Formula; System; Method; Remark; Result
uncovered (111) face of iridium; "C atom (bonded to 3 H and C; C-C 1.52 Å) of intact adsorbed Ru(EtCp)2, areal coverage of 0.98 per square nanometer"; r2SCAN ΔSCF on r2SCAN+rVV10 geometries; "its lab check passed, but had no case like this; partly dissociated, with a bond stretched by over 18%; at best metastable, as a reacted form is lower; the hole is probably overscreened in this small cell"; core-level C 1s binding energy (from the Fermi level, calibrated to one measured line) 284.66 eV
low-density amorphous InGaZnO4 (5.53 g/cm³); "In atom (neighbours O at 2.08, 2.09, 2.12, 2.14 and 2.19 Å; nearest metal Zn at 3.08 Å; 6.31 Å from the defect) at an O vacancy (charge +1; the missing O was bonded to 1 Ga and 2 Zn; nearest metals Ga at 1.8 Å, Zn at 1.9 Å, Zn at 2.2 Å, Zn at 3.2 Å and Zn at 3.5 Å)"; HSE06 on r2SCAN geometries; "a learned potential made the glass; this form is never the stable one in HSE06"; "net s spin on the atom (in its PAW sphere) 0.003 electrons; net p spin on the atom (in its PAW sphere) 0.003 electrons; net d spin on the atom (in its PAW sphere) 0.001 electrons"
2H-WSe2 (P63/mmc) with As on 1.56% of the Se sites (5.0×10²⁰ cm⁻³); bulk layered crystal, periodic array of neutral dopants, at the undoped r2SCAN+rVV10 lattice, no spin-orbit coupling; TASK on r2SCAN+rVV10 geometries; "not checked against measurements; the sampled k-points may miss some valleys"; Fermi level below the valence band edge (undoped host with as many holes in jellium) 0.265 eV
clean monoclinic ZrO2(-111) surface; "C atom (bonded to 3 H and C; one of 2 alike) of intact adsorbed Ru(EtCp)2, areal coverage of 0.75 per square nanometer"; HSE06 ΔSCF on r2SCAN+rVV10 geometries; its lab check passed, but had no case like this; core-level C 1s binding energy (from the vacuum level of the adsorbate-free surface, calibrated to one measured line) 290.05 eV
TiC(100) (bare) versus OH-terminated a-HfO2 at 6.7 per nm²; "initial uptake of MoO2Cl2 after the inhibitor (dimethylamino)trimethylsilane (100 Pa; a layer with a one-molecule gap in each cell wherever it stays), at 10 Pa precursor"; transition-state theory on optB88-vdW//r2SCAN+rVV10 (no better than guessing on published processes); "r2SCAN+rVV10 missed its lab check on sticking probabilities; first steps on ideal surfaces, not a film's selectivity; one patch of a glass that a learned potential made; this approach missed its lab check on selectivity"; log10 of the uptake rate on TiC(100) over that on HfO2 (250 °C) 0.0
free-standing monolayer 2H-WS2; -; dielectric-dependent range-separated hybrid r2SCAN; such values missed their lab check; valence band maximum relative to the vacuum level -6.43 eV
gas-phase dissociation SeEtF⁺ → SeF⁺ + C2H5; -; ωB97M-V//ωB97X-D3(BJ); not checked against measurements; dissociation energy at 0 K 3.65 eV
amorphous In-Ga-Zn oxide (In:Ga:Zn = 2:3:1); "O atom (bonded to 1 In and 2 Ga; 3.11 Å from the defect) at interstitial H (charge +1; as a hydroxyl; nearest metals Ga at 2.6 Å, In at 2.6 Å, Ga at 2.7 Å, In at 2.8 Å and In at 3.0 Å)"; DFT (r2SCAN); "such values missed their lab check; a learned potential made the glass"; "quadrupole coupling C_Q of ¹⁷O 5.04 MHz; field-gradient asymmetry η 0.07"
uncovered (111) face of copper; N atom (bonded to H, C and N) of intact adsorbed 1,2,4-triazole, areal coverage of 1.14 per square nanometer; r2SCAN+rVV10; -; "bond length N-H 1.02 Å; bond length N-C 1.34 Å; bond length N-N 1.35 Å; height above the adsorbate-free surface's top heavy atom 2.9 Å"
gas-phase ion-pair formation e⁻ + ZnCl(iPr-amd) → ZnCl⁻ + iPr-amd⁺ (rearranged) + e⁻; iPr-amd: N,N'-diisopropylacetamidinato; PBE0-D3(BJ)//ωB97X-D3(BJ); not checked against measurements; thermochemical threshold energy at 0 K 7.20 eV
gaseous Hf(NH2)4; name: tetraamidohafnium; ωB97M-V//ωB97X-D3(BJ); -; "N 2p share of the orbital emptied by vertical ionization 94 %; Hf 5d share of the orbital emptied by vertical ionization 4 %; root-mean-square radius of the orbital emptied by vertical ionization 2.0 Å"
loss of one Cl atom from adsorbed MoCl4 to the Mo(110) surface, leaving MoCl3* and Cl*, at a NH precoverage of 7.1 per nm²; A = 1.12 nm²; harmonic transition-state theory on optB88-vdW//rev-vdW-DF2; "the same calculation in rev-vdW-DF2 missed its lab check on clean surfaces' barriers; the layer has a lower arrangement that the search missed; the barrier may be far too high, as the path may not begin at the reactant's lowest pose; the layer rearranges into a higher form than its reference, and a lower one may exist; the search may have missed a lower arrangement of the layer; may be too fast, as any rise to the separated fragments isn't counted"; log10 of the reaction probability per collision from the gas (300 °C, if the layer doesn't block it) 0.0
additional yttrium atom in the amorphous Si3N4 matrix; +1 charge state, average over supercells; DFT (r2SCAN); "a learned potential made the glass; the guest binds to a flaw of the glass in some cells"; "Bader charge of Y (at the start of migration) 2.05 e; net spin moment (at the start of migration) 0 μB; distance from Y to its nearest atom (at the start of migration) 2.27 Å; strain energy of the glass (at the start of migration) 4.58 eV"
electron-induced breakup of a free SO2I2 molecule into structurally rearranged SOI2⁺, a neutral oxygen atom and 2 outgoing electrons; -; CCSD(T)//ωB97X-D3(BJ); not checked against measurements; thermochemical threshold energy at 0 K 13.21 eV
SiCl2I2(ads) → SiClI2(ads) + Cl(ads) on Si-terminated Mo3Si(110); -; RPBE//rev-vdW-DF2; not checked against measurements; reaction energy (each species adsorbed separately) -0.47 eV
the reaction CH3CN* → CH2CN* + H* on N/Ti-terminated TiN(100); -; optB88-vdW//rev-vdW-DF2; not checked against measurements; reaction energy (each species adsorbed separately) -0.03 eV
gaseous GaF2I; name: difluoroiodogallium; CCSD(T)//ωB97X-D3(BJ); -; vertical ionization energy 10.75 eV
the reaction ScHI2* → ScI2* + H* on Al/Sc-terminated Al3Sc(111); -; rev-vdW-DF2; this method missed its lab check; activation barrier from the adsorbed reactant 0.18 eV
OH adsorbed on Co/Si-terminated CoSi(100); A = 1.17 nm²; rev-vdW-DF2; "not checked against measurements; the surface itself rearranges"; "mean formation energy per adsorbate (6.8 per nm², against H2O(g) and H2(g)) -0.71 eV; mean formation energy per adsorbate (8.5 per nm², against H2O(g) and H2(g)) -0.66 eV; mean formation energy per adsorbate (13.7 per nm², against H2O(g) and H2(g)) -0.46 eV"
bond scission of adsorbed SiH3CH3 that gives CH3* and SiH3* on the Si-terminated (111) surface of CoSi2; -; RPBE//rev-vdW-DF2; the reactant is unbound in this method, so this means little; activation barrier from the adsorbed reactant 1.96 eV
amorphous In-Ga-Zn oxide (In:Ga:Zn = 1:3:6); "O atom (bonded to 1 In and 2 Zn; 2.57 Å from the defect) at interstitial H (charge -1; as a hydroxyl; nearest metals Zn at 2.4 Å, Ga at 2.4 Å, Zn at 2.6 Å, Ga at 2.9 Å and Zn at 3.2 Å)"; DFT (r2SCAN); "such values missed their lab check; a learned potential made the glass; it may ionize in a larger cell; metals trap two of the electrons, and in HSE06 such forms are almost never as stable as charge +1"; "quadrupole coupling C_Q of ¹⁷O 3.71 MHz; field-gradient asymmetry η 0.83"
polar Pca2₁ ZrO2 containing Ni on 3.12% of cation sites together with compensating O-site vacancies on 1.56% of O sites; zero external stress, single Zr31NiO63 SQS cell, concerted ferroelectric switching via tetragonal geometry; DFT (r2SCAN); "not checked against measurements; probably an upper bound"; switching barrier 38.2 meV per formula unit
amorphous In-Ga-Zn oxide (In:Ga:Zn = 2:1:2); "O atom (neighbours Zn at 2.01 Å (which has 4 O), In at 2.13 Å (4 O), In at 2.17 Å (5 O), Zn at 2.24 Å (5 O); 3.65 Å from the defect) at an O vacancy (charge +1; the missing O was bonded to 3 In; nearest metals In at 2.1 Å, In at 2.2 Å, In at 2.6 Å, In at 3.3 Å and Zn at 3.5 Å)"; LAK on r2SCAN geometries; "a learned potential made the glass; this form is never the stable one in HSE06"; "net s spin on the atom (in its PAW sphere) 0.004 electrons; net p spin on the atom (in its PAW sphere) 0.052 electrons"
gaseous BMe2(NHtBu); name: (tert-butylamino)dimethylborane; binary-encounter-Bethe (BEB) theory on Hartree-Fock orbitals with an ωB97M-V threshold; not checked against measurements; "total electron-impact ionization cross section at 70 eV 20.2 Å²; total electron-impact ionization cross section at 100 eV 19.8 Å²; total electron-impact ionization cross section at 200 eV 15.7 Å²; total electron-impact ionization cross section at 500 eV 9.20 Å²; total electron-impact ionization cross section at 1000 eV 5.57 Å²"